- a-In–Ga–Zn–O with cation ratio In:Ga:Zn = 2:3:1, Ga atom (bonded to 5 O; 2.43 Å from the defect) at interstitial H (charge -1; as a hydroxyl; nearest metals Ga at 2.3 Å, Ga at 2.4 Å, In at 2.7 Å, In at 2.8 Å and In at 3.0 Å): r²SCAN (remark: not checked against measurements; a learned potential made the glass; metals trap two of the electrons, and in HSE06 such forms are almost never as stable as charge +1; includes a lasting rearrangement of the glass; without the cell's charged background, about 0.2 eV higher per unit of positive charge; with the core hole its sign may differ) initial-state ΔBE(Ga 1s) vs. the Ga mean in the defect-free film -0.28 eV, Ga 1s binding energy shift without final-state effects, relative to the same atom in the absence of the defect 0.12 eV
- gallium zinc oxide (amorphous, 2 Ga per 1 Zn), Ga atom (bonded to 5 O; 3.15 Å from the defect) at an O vacancy holding two H (charge +2; as one H on metal and a hydroxyl; the missing O was bonded to 2 Ga and 2 Zn; nearest metals Ga at 1.7 Å, Ga at 2.3 Å, Zn at 2.4 Å, Zn at 2.5 Å and Ga at 3.5 Å): r²SCAN (remark: not checked against measurements; a learned potential made the glass; without the cell's charged background, about 0.2 eV higher per unit of positive charge; with the core hole its sign may differ) initial-state ΔBE(Ga 1s) vs. the Ga mean in the defect-free film -0.29 eV, Ga 1s binding energy shift without final-state effects, relative to the same atom in the absence of the defect 0.32 eV
- a-In–Ga–Zn–O with cation ratio In:Ga:Zn = 1:4:1, Ga atom (bonded to 4 O; to 5 O without the defect; 2.39 Å from the defect) at an O vacancy holding one H (charge +1; as H on metal; the missing O was bonded to 3 Ga and 1 Zn; nearest metals Ga at 1.8 Å, Ga at 2.0 Å, Ga at 2.4 Å, Zn at 2.6 Å and Ga at 3.6 Å): r²SCAN (remark: not checked against measurements; a learned potential made the glass; without the cell's charged background, about 0.2 eV higher per unit of positive charge; with the core hole its sign may differ) initial-state ΔBE(Ga 1s) vs. the Ga mean in the defect-free film 0.30 eV, Ga 1s binding energy shift without final-state effects, relative to the same atom in the absence of the defect 0.34 eV
- indium gallium oxide (amorphous, 3 In per 1 Ga), Ga atom (neighbours O at 1.83, 1.87 and 1.96 Å; H at 1.53 Å; nearest metal In at 3.04 Å; 1.53 Å from the defect) at an O vacancy holding two H (charge 0; as two H on metals; the missing O was bonded to 2 In and 2 Ga; nearest metals Ga at 1.8 Å, In at 2.3 Å, Ga at 2.5 Å, In at 2.6 Å and Ga at 3.5 Å): r²SCAN (remark: not checked against measurements; a learned potential made the glass; with the core hole its sign may differ) initial-state ΔBE(Ga 1s) vs. the Ga mean in the defect-free film -0.19 eV, Ga 1s binding energy shift without final-state effects, relative to the same atom in the absence of the defect -0.45 eV
- glassy Ga₂O₃, Ga atom (bonded to 4 O; 3.11 Å from the defect) at an O vacancy holding one H (charge -1; as H on metal; the missing O was bonded to 3 Ga; nearest metals Ga at 1.4 Å, Ga at 1.7 Å, Ga at 2.1 Å, Ga at 3.1 Å and Ga at 3.5 Å): r²SCAN (remark: not checked against measurements; a learned potential made the glass; metals trap two of the electrons; without the cell's charged background, about 0.2 eV higher per unit of positive charge; with the core hole its sign may differ) initial-state ΔBE(Ga 1s) vs. the Ga mean in the defect-free film 0.14 eV, Ga 1s binding energy shift without final-state effects, relative to the same atom in the absence of the defect -0.10 eV
- indium gallium oxide (amorphous, 1 In per 5 Ga), Ga atom (neighbours O at 1.89, 1.90 and 1.92 Å; H at 1.54 Å; nearest metal Ga at 3.10 Å; 1.54 Å from the defect) at interstitial H (charge -1; as H on metal; nearest metals Ga at 1.5 Å, In at 2.5 Å, Ga at 2.8 Å, Ga at 2.9 Å and Ga at 3.2 Å): r²SCAN (remark: not checked against measurements; a learned potential made the glass; usually not the lowest form at this charge; without the cell's charged background, about 0.2 eV higher per unit of positive charge; with the core hole its sign may differ) initial-state ΔBE(Ga 1s) vs. the Ga mean in the defect-free film 0.03 eV, Ga 1s binding energy shift without final-state effects, relative to the same atom in the absence of the defect -0.07 eV
- a-In–Ga–Zn–O with cation ratio In:Ga:Zn = 3:2:1, Ga atom (bonded to 5 O; 3.72 Å from the defect) at interstitial H (charge +1; as a hydroxyl; nearest metals Ga at 2.5 Å, In at 2.6 Å, In at 2.8 Å, In at 3.1 Å and In at 3.3 Å): r²SCAN (remark: not checked against measurements; a learned potential made the glass; without the cell's charged background, about 0.2 eV higher per unit of positive charge; with the core hole its sign may differ) initial-state ΔBE(Ga 1s) vs. the Ga mean in the defect-free film 0.16 eV, Ga 1s binding energy shift without final-state effects, relative to the same atom in the absence of the defect 0.06 eV
- gallium zinc oxide (amorphous, 1 Ga per 2 Zn), Ga atom (bonded to 4 O; 3.88 Å from the defect) at interstitial H (charge +1; as a hydroxyl; nearest metals Zn at 2.3 Å, Zn at 2.4 Å, Ga at 2.5 Å, Zn at 2.8 Å and Zn at 3.0 Å): r²SCAN (remark: not checked against measurements; a learned potential made the glass; without the cell's charged background, about 0.2 eV higher per unit of positive charge; with the core hole its sign may differ) initial-state ΔBE(Ga 1s) vs. the Ga mean in the defect-free film 0.19 eV, Ga 1s binding energy shift without final-state effects, relative to the same atom in the absence of the defect -0.02 eV
- a-In–Ga–Zn–O with cation ratio In:Ga:Zn = 1:2:1, Ga atom (neighbours O at 1.87, 1.90 and 1.92 Å; H at 1.57 Å; nearest metal Zn at 3.00 Å; 1.57 Å from the defect) at an O vacancy holding one H (charge +1; as H on metal; the missing O was bonded to 2 Ga and 1 Zn; nearest metals Ga at 1.6 Å, Zn at 2.6 Å, Ga at 2.7 Å, Ga at 2.9 Å and Ga at 3.1 Å): r²SCAN (remark: not checked against measurements; a learned potential made the glass; without the cell's charged background, about 0.2 eV higher per unit of positive charge; with the core hole its sign may differ) initial-state ΔBE(Ga 1s) vs. the Ga mean in the defect-free film 0.40 eV, Ga 1s binding energy shift without final-state effects, relative to the same atom in the absence of the defect 0.32 eV
- gallium zinc oxide (amorphous, 5 Ga per 1 Zn), Ga atom (bonded to 5 O; 2.68 Å from the defect) at interstitial H (charge -1; as a hydroxyl; nearest metals Ga at 2.5 Å, Zn at 2.6 Å, Ga at 2.7 Å, Zn at 2.8 Å and Ga at 3.0 Å): r²SCAN (remark: not checked against measurements; a learned potential made the glass; metals trap two of the electrons; without the cell's charged background, about 0.2 eV higher per unit of positive charge; with the core hole its sign may differ) initial-state ΔBE(Ga 1s) vs. the Ga mean in the defect-free film -0.14 eV, Ga 1s binding energy shift without final-state effects, relative to the same atom in the absence of the defect 0.13 eV
- amorphous Ga-Zn oxide (Ga:Zn = 1:1), Ga atom (bonded to 4 O; 3.52 Å from the defect) at interstitial H (charge -1; as H on metal; nearest metals Zn at 1.6 Å, Zn at 1.7 Å, Ga at 2.8 Å, Ga at 3.3 Å and Zn at 3.4 Å): r²SCAN (remark: not checked against measurements; a learned potential made the glass; usually not the lowest form at this charge; includes a lasting rearrangement of the glass; without the cell's charged background, about 0.2 eV higher per unit of positive charge; with the core hole its sign may differ) initial-state ΔBE(Ga 1s) vs. the Ga mean in the defect-free film 0.17 eV, Ga 1s binding energy shift without final-state effects, relative to the same atom in the absence of the defect -0.05 eV
- gallium zinc oxide (amorphous, 1 Ga per 5 Zn), Ga atom (neighbours O at 1.81, 1.82 and 1.83 Å; H at 1.65 Å; nearest metal Zn at 2.89 Å; 1.65 Å from the defect) at an O vacancy holding two H (charge 0; as two H on metals; the missing O was bonded to 1 Ga and 3 Zn; nearest metals Ga at 1.8 Å, Zn at 2.0 Å, Zn at 2.7 Å, Zn at 2.8 Å and Zn at 3.1 Å): r²SCAN (remark: not checked against measurements; a learned potential made the glass; with the core hole its sign may differ) initial-state ΔBE(Ga 1s) vs. the Ga mean in the defect-free film 0.02 eV, Ga 1s binding energy shift without final-state effects, relative to the same atom in the absence of the defect 0.58 eV
- indium gallium oxide (amorphous, 1 In per 2 Ga), Ga atom (bonded to 5 O; 3.27 Å from the defect) at interstitial H (charge +1; as a hydroxyl; nearest metals Ga at 2.5 Å, In at 2.9 Å, In at 2.9 Å, Ga at 3.0 Å and Ga at 3.2 Å): r²SCAN (remark: not checked against measurements; a learned potential made the glass; the structure isn't a minimum in HSE06; without the cell's charged background, about 0.2 eV higher per unit of positive charge; with the core hole its sign may differ) initial-state ΔBE(Ga 1s) vs. the Ga mean in the defect-free film -0.10 eV, Ga 1s binding energy shift without final-state effects, relative to the same atom in the absence of the defect 0.35 eV
- a-In–Ga–Zn–O with cation ratio In:Ga:Zn = 1:1:2, Ga atom (bonded to 4 O; 2.54 Å from the defect) at interstitial H (charge -1; as a hydroxyl; nearest metals Zn at 2.4 Å, Zn at 2.5 Å, Zn at 2.5 Å, Ga at 2.5 Å and Zn at 2.9 Å): r²SCAN (remark: not checked against measurements; a learned potential made the glass; it may ionize in a larger cell; metals trap two of the electrons, and in HSE06 such forms are almost never as stable as charge +1; without the cell's charged background, about 0.2 eV higher per unit of positive charge; with the core hole its sign may differ) initial-state ΔBE(Ga 1s) vs. the Ga mean in the defect-free film -0.05 eV, Ga 1s binding energy shift without final-state effects, relative to the same atom in the absence of the defect 0.22 eV
- a-In–Ga–Zn–O with cation ratio In:Ga:Zn = 4:1:1, Ga atom (bonded to 4 O; 3.73 Å from the defect) at interstitial H (charge -1; as H on metal; nearest metals In at 1.8 Å, In at 2.1 Å, Zn at 3.0 Å, In at 3.1 Å and In at 3.4 Å): r²SCAN (remark: not checked against measurements; a learned potential made the glass; usually not the lowest form at this charge; without the cell's charged background, about 0.2 eV higher per unit of positive charge; with the core hole its sign may differ) initial-state ΔBE(Ga 1s) vs. the Ga mean in the defect-free film -0.43 eV, Ga 1s binding energy shift without final-state effects, relative to the same atom in the absence of the defect -0.37 eV
- a-In–Ga–Zn–O with cation ratio In:Ga:Zn = 1:3:2, Ga atom (bonded to 5 O; 3.73 Å from the defect) at an O vacancy with one H 2.5 Å away (charge -1; as H on metal; the missing O was bonded to 2 In, 1 Ga and 1 Zn; the metals nearest to the vacant site are In at 1.8 Å, In at 1.9 Å, Ga at 2.3 Å, Zn at 2.5 Å and Zn at 3.7 Å): r²SCAN (remark: not checked against measurements; a learned potential made the glass; metals trap two of the electrons, and in HSE06 such forms are almost never as stable as charge +1; without the cell's charged background, about 0.2 eV higher per unit of positive charge; with the core hole its sign may differ) initial-state ΔBE(Ga 1s) vs. the Ga mean in the defect-free film 0.39 eV, Ga 1s binding energy shift without final-state effects, relative to the same atom in the absence of the defect 0.05 eV
- indium gallium oxide (amorphous, 1 In per 1 Ga), Ga atom (bonded to 4 O; 3.17 Å from the defect) at an O vacancy (charge +2; the missing O was bonded to 2 In and 2 Ga; nearest metals Ga at 2.0 Å, Ga at 2.1 Å, In at 2.4 Å, In at 2.5 Å and Ga at 3.2 Å): r²SCAN (remark: not checked against measurements; a learned potential made the glass; without the cell's charged background, about 0.2 eV higher per unit of positive charge; with the core hole its sign may differ) initial-state ΔBE(Ga 1s) vs. the Ga mean in the defect-free film -0.16 eV, Ga 1s binding energy shift without final-state effects, relative to the same atom in the absence of the defect 0.06 eV
- a-In–Ga–Zn–O with cation ratio In:Ga:Zn = 1:3:6, Ga atom (bonded to 4 O; 3.60 Å from the defect) at an O vacancy (charge 0; the missing O was bonded to 1 Ga and 3 Zn; nearest metals Ga at 1.6 Å, Zn at 1.6 Å, Zn at 2.1 Å, Zn at 2.4 Å and Ga at 3.4 Å): r²SCAN (remark: not checked against measurements; a learned potential made the glass; with the core hole its sign may differ) initial-state ΔBE(Ga 1s) vs. the Ga mean in the defect-free film 0.06 eV, Ga 1s binding energy shift without final-state effects, relative to the same atom in the absence of the defect -0.05 eV
- a-In–Ga–Zn–O with cation ratio In:Ga:Zn = 2:1:1, Ga atom (bonded to 5 O; 3.46 Å from the defect) at an O vacancy (charge +2; the missing O was bonded to 2 In and 1 Ga; nearest metals In at 2.0 Å, In at 2.3 Å, Ga at 2.5 Å, In at 3.1 Å and In at 3.4 Å): r²SCAN (remark: not checked against measurements; a learned potential made the glass; includes a lasting rearrangement of the glass; without the cell's charged background, about 0.2 eV higher per unit of positive charge; with the core hole its sign may differ) initial-state ΔBE(Ga 1s) vs. the Ga mean in the defect-free film 0.32 eV, Ga 1s binding energy shift without final-state effects, relative to the same atom in the absence of the defect 0.01 eV
- low-density amorphous structure of InGaZnO₄ at 5.53 grams per cubic centimetre, Ga atom (bonded to 4 O; to 5 O without the defect; 2.46 Å from the defect) at an O vacancy with one H 4.3 Å away (charge +1; as H on metal; the missing O was bonded to 3 Ga and 1 Zn; the metals nearest to the vacant site are Ga at 2.1 Å, Zn at 2.2 Å, Ga at 2.4 Å, Ga at 2.5 Å and Ga at 3.1 Å): r²SCAN (remark: not checked against measurements; a learned potential made the glass; the structure isn't a minimum in HSE06; without the cell's charged background, about 0.2 eV higher per unit of positive charge; with the core hole its sign may differ) initial-state ΔBE(Ga 1s) vs. the Ga mean in the defect-free film 0.05 eV, Ga 1s binding energy shift without final-state effects, relative to the same atom in the absence of the defect -0.04 eV
- indium gallium oxide (amorphous, 2 In per 1 Ga), Ga atom (bonded to 5 O; 3.99 Å from the defect) at an O vacancy (charge 0; the missing O was bonded to 4 In; nearest metals In at 1.6 Å, In at 2.2 Å, In at 2.2 Å, In at 2.6 Å and In at 3.6 Å): r²SCAN (remark: not checked against measurements; a learned potential made the glass; with the core hole its sign may differ) initial-state ΔBE(Ga 1s) vs. the Ga mean in the defect-free film -0.29 eV, Ga 1s binding energy shift without final-state effects, relative to the same atom in the absence of the defect -0.02 eV
- a-In–Ga–Zn–O with cation ratio In:Ga:Zn = 10:1:1, Ga atom (bonded to 4 O; to 5 O without the defect; 2.19 Å from the defect) at an O vacancy with one H 3.3 Å away (charge -1; as H on metal; the missing O was bonded to 2 Ga and 1 Zn; the metals nearest to the vacant site are Ga at 1.6 Å, In at 2.0 Å, Ga at 2.2 Å, Zn at 3.3 Å and In at 3.7 Å): r²SCAN (remark: not checked against measurements; a learned potential made the glass; it may ionize in a larger cell; metals trap two of the electrons, and in HSE06 such forms are almost never as stable as charge +1; includes a lasting rearrangement of the glass; without the cell's charged background, about 0.2 eV higher per unit of positive charge; with the core hole its sign may differ) initial-state ΔBE(Ga 1s) vs. the Ga mean in the defect-free film 0.46 eV, Ga 1s binding energy shift without final-state effects, relative to the same atom in the absence of the defect 0.32 eV
- a-In–Ga–Zn–O with cation ratio In:Ga:Zn = 3:1:1, Ga atom (bonded to 5 O; 3.22 Å from the defect) at an O vacancy with one H 2.7 Å away (charge -1; as H on metal; the missing O was bonded to 2 In and 1 Ga; the metals nearest to the vacant site are In at 1.5 Å, Ga at 1.7 Å, In at 2.9 Å, Zn at 3.2 Å and In at 3.3 Å): r²SCAN (remark: not checked against measurements; a learned potential made the glass; metals trap two of the electrons, and in HSE06 such forms are almost never as stable as charge +1; includes a lasting rearrangement of the glass; without the cell's charged background, about 0.2 eV higher per unit of positive charge; with the core hole its sign may differ) initial-state ΔBE(Ga 1s) vs. the Ga mean in the defect-free film -0.01 eV, Ga 1s binding energy shift without final-state effects, relative to the same atom in the absence of the defect 0.10 eV
- amorphous In-Ga-Zn oxide (In:Ga:Zn = 2:1:3), Ga atom (bonded to 4 O; 3.29 Å from the defect) at interstitial H (charge -1; as a hydroxyl; nearest metals Zn at 2.4 Å, Ga at 2.4 Å, Zn at 2.4 Å, Zn at 2.7 Å and Ga at 3.1 Å): r²SCAN (remark: not checked against measurements; a learned potential made the glass; it may ionize in a larger cell; metals trap two of the electrons, and in HSE06 such forms are almost never as stable as charge +1; without the cell's charged background, about 0.2 eV higher per unit of positive charge; with the core hole its sign may differ) initial-state ΔBE(Ga 1s) vs. the Ga mean in the defect-free film -0.22 eV, Ga 1s binding energy shift without final-state effects, relative to the same atom in the absence of the defect -0.02 eV